SG4 predicts that tetragonal Bi$_{2}$Ba$_{4}$S (I4/mmm, no. 139) (at 4.5 GPa) (remark: doubtful: the gap is so narrow that the bands may be inverted) has a conduction-band effective mass of 0.29 m0.